Crystal & Space group & Theory & Result \\
\hline
orthorhombic TiVMn & Imma & r²SCAN & theoretical density 5.92 g/cm^3; cohesive energy (E$_{coh}$) 4.33 eV per atom; density of states at the Fermi level 0.413 per eV per atom \\
hexagonal NaAu$_2$Al & P6$_3$/mmc & r²SCAN & net spin moment 0.00 μ_B/atom \\